First-principles data

* Mg₂O₈V₃ (C2/m): r2SCAN+U electron density of states mass 4.0 m_e, effective density of conduction states at 300 K 2e+20 per cm³, distance to the next conduction band of its spin 0.38 eV, hole mass 5.6 m_e, hole density of states mass 5.7 m_e, effective density of valence states at 300 K 3.4e+20 per cm³
* Pt₃Ta (P2₁/m): r2SCAN resistivity times mean free path along worst axis 45.6 ×10⁻¹⁶ Ω m²
* Fe₂GaTi₃ (P4/mmm): r2SCAN interband ε2 (0.5 eV) 55, interband ε2 (0.75 eV) 43, interband ε2 (1 eV) 27, interband ε2 (1.25 eV) 27, interband ε2 (1.5 eV) 30, interband ε2 (2 eV) 24
* Ag2AuZn7 (Cm): r2SCAN states at the Fermi level per eV per atom of its element (Ag 4d) 0.035, states at the Fermi level per eV per atom of its element (Au 5d) 0.048, states at the Fermi level per eV per atom of its element (Zn 3d) 0.005
* Au₈Ga₂Sc (C2/m): r2SCAN unscreened plasma energy of free electrons 4.05 eV, least unscreened plasma energy over polarisations 3.29 eV, lowest plasmon 10.81 eV, plasmonic quality −ε1/ε2 at 633 nm 0.38, sunlight absorbed by an opaque piece 33 %, daylight through a 10 nm film 17 %
* Br₆MnSnSr (P-31c): r2SCAN + spin-orbit coupling magnetic anisotropy constant -0.035 MJ/m³, magnetic anisotropy energy -0.063 meV per magnetic atom
* Ag2CdSnSeS3 (Cm): r2SCAN+rVV10 shear modulus 12.7 GPa, Young's modulus 35.6 GPa, Poisson ratio 0.40, density 5.18 g/cm³, hydrostatic bulk modulus 57.4 GPa, universal anisotropy index 1.2
* CrPt₁₂Ti₃ (P4/mmm): r2SCAN volume 15.0 Å³ per atom
* MnPaO5 (C2/c): r2SCAN site moments (Mn) 2.28 μB
* FeMn₃ (I4/mmm): r2SCAN resistivity times mean free path along worst axis 22.0 ×10⁻¹⁶ Ω m², spin polarisation of current 8 %
* Ir₃P₂Y (C2/m): r2SCAN permittivity at 633 nm (ε1) 13, permittivity at 633 nm (ε2) 18
* SrLa4N5 (Immm): r2SCAN nearest neighbours (La–N) 2.46 Å, nearest neighbours (Sr–N) 2.67 Å
* Ir₂MoNi (Pmmn): r2SCAN mean Bader basin volume (Mo) 11.8 Å³, mean Bader basin volume (Ni) 10.2 Å³, mean Bader basin volume (Ir) 16.2 Å³
* Au₄CuGe₃Sr₂ (P-4m2): r2SCAN interband ε2 (0.5 eV) 65, interband ε2 (0.75 eV) 31, interband ε2 (1 eV) 19, interband ε2 (1.25 eV) 16, interband ε2 (1.5 eV) 15, interband ε2 (2 eV) 17
* CrRuV₂ (P4/mmm): r2SCAN unscreened plasma energy of free electrons 4.62 eV, least unscreened plasma energy over polarisations 4.13 eV, lowest plasmon 10.77 eV, sunlight absorbed by an opaque piece 39 %, daylight through a 10 nm film 9 %, width of hyperbolic range 0.00 eV
* Na3DyI6 (C2): r2SCAN+rVV10 mean electron mass 1.40 electron masses